Al8 Ge1 [I4/mmm, No. 139] was studied in DFT-LDA, where its density of states within about 0.2 eV of the Fermi energy equals 0.404 states/eV per atom.
Nb2 S8 Ti1 V1 [P-3m1, No. 164] was studied in HSE06+D3(BJ), where its calculated VBM–CBM gap equals 0.00 eV.
CoGa2 [Fddd] was studied in MACE-MPA-0 (machine-learned potential), where its G_Hill equals 52.76 GPa, its Hill-averaged Young's modulus equals 136.2 GPa, its Poisson's ratio (Voigt–Reuss–Hill average) equals 0.291, its polycrystalline longitudinal sound velocity equals 4.783 km s⁻¹, its polycrystalline transverse sound velocity equals 2.599 km s⁻¹ and its Debye temperature (elastic) equals 357.7 K.
Within evGW0@r²SCAN, Bi1 Cl6 N1 S2 [Immm, No. 71] is found to have a calculated VBM–CBM gap of 2.90 eV.